First-principles data

| Formula | System | Method | Result |
|---|---|---|---|
| homogeneous gas reaction in which TaH3Cl2 and SiH4 swap ligands to yield TaH4Cl and SiH3Cl | - | ωB97X-D3(BJ) | molar activation entropy from infinitely separated reactants along the singlet reaction path at 1 bar and 298 K -160.5 J/(mol K); ΔZPE‡ (singlet, relative to separated reactants) 14.5 kJ mol⁻¹ |
| gas-phase abstraction Pt(CH3)2(cod) + NH2 → Pt(CH2)(CH3)(cod) + NH3 | cod: 1,5-cyclooctadiene | ωB97X-D3(BJ) | entropy change from separated reactants to the transition state on the doublet potential energy surface at 298 K and 1 bar -139.4 J/(mol K); ΔZPE‡ (doublet, relative to separated reactants) -1.8 kJ mol⁻¹ |
| gas-phase protolysis MoO2(acac)2 + HCOOH → MoO2(HCOO)(acac) + Hacac | Hacac: acetylacetone (enol), acac: acetylacetonate | ωB97X-D3(BJ) | molar activation entropy from infinitely separated reactants along the singlet reaction path at 1 bar and 298 K -176.9 J/(mol K); ΔZPE‡ (singlet, relative to separated reactants) -6.8 kJ mol⁻¹ |
| the gas-phase protolysis SiCl2F2 + HF → SiClF3 + HCl | - | ωB97X-D3(BJ) | molar activation entropy from infinitely separated reactants along the singlet reaction path at 1 bar and 298 K -134.9 J/(mol K); ΔZPE‡ (singlet, relative to separated reactants) -3.3 kJ mol⁻¹ |
| gas-phase ligand exchange Rh(Me-amd)(CO)2 + Si2H6 → RhH(CO)2 + CH3NC(CH3)N(CH3)SiH2SiH3 | Me-amd: N,N'-dimethylacetamidinate | ωB97X-D3(BJ) | molar activation entropy from infinitely separated reactants along the singlet reaction path at 1 bar and 298 K -180.9 J/(mol K); ΔZPE‡ (singlet, relative to separated reactants) 7.6 kJ mol⁻¹ |
| the gas-phase insertion TaH3Cp2 + SiF2 → TaH2(SiHF2)Cp2 | - | ωB97X-D3(BJ) | molar activation entropy from infinitely separated reactants along the singlet reaction path at 1 bar and 298 K -173.3 J/(mol K); ΔZPE‡ (singlet, relative to separated reactants) 6.8 kJ mol⁻¹ |
| the gas-phase protolysis Rh(OH)2Cl + H2O → Rh(OH)3 + HCl | - | ωB97X-D3(BJ) | molar activation entropy from infinitely separated reactants along the singlet reaction path at 1 bar and 298 K -147.5 J/(mol K); ΔZPE‡ (singlet, relative to separated reactants) -5.2 kJ mol⁻¹ |
| gas-phase abstraction Si(CH3)3(N(CH3)2) + O → Si(CH2)(CH3)2(N(CH3)2) + OH | - | ωB97X-D3(BJ) | activation entropy ΔS‡ at 298 K and 1 bar (triplet pathway, relative to isolated reactants) -120.9 J/(mol K); zero-point energy contribution to the activation enthalpy relative to the separated reactants on the triplet pathway -15.1 kJ mol⁻¹ |